When Al5Sb3Se3 [Pmm2] is calculated with r2SCAN+rVV10, the bulk modulus is 40 GPa. We ran r2SCAN meta-GGA on O11Rb2Sb4 [C2/m] and found that its bulk modulus is 83 GPa. We ran r2SCAN meta-GGA on Hf2ZrPdCu2Al3 [Amm2] and found that its bulk modulus is 144 GPa. When Mg4MnO5 [C2/m] is calculated with r2SCAN+U, the bulk modulus is 165 GPa. We ran r2SCAN meta-GGA on Al3Co2Fe [P4/mmm] and found that its bulk modulus is 159 GPa. We ran r2SCAN+rVV10 on As2Sn2Sr [R-3m] and found that its bulk modulus is 48 GPa. When Ti3PdAu [I4mm] is calculated with r2SCAN meta-GGA, the bulk modulus is 140 GPa. When Sc5SbSe5 [C2/m] is calculated with r2SCAN meta-GGA, the bulk modulus is 69 GPa. When AlRu2W [P4/mmm] is calculated with r2SCAN meta-GGA, the bulk modulus is 273 GPa. When CoSe4Ti2 [C2/m] is calculated with r2SCAN meta-GGA, the bulk modulus is 71 GPa. We ran r2SCAN+U on NiO5Ti2 [C2/c] and found that its bulk modulus is 193 GPa. When AuS2SeY4 [P2/m] is calculated with r2SCAN meta-GGA, the bulk modulus is 82 GPa. We ran r2SCAN+rVV10 on Nd2S2Te [P-3m1] and found that its bulk modulus is 64 GPa. We ran r2SCAN meta-GGA on Au3Pd3Zn2 [P-62m] and found that its bulk modulus is 154 GPa. We ran r2SCAN meta-GGA on GaLaMgPt2 [I-4m2] and found that its bulk modulus is 108 GPa. When NaOH (sodium hydroxide) [P21/m] is calculated with r2SCAN+rVV10, the bulk modulus is 36 GPa.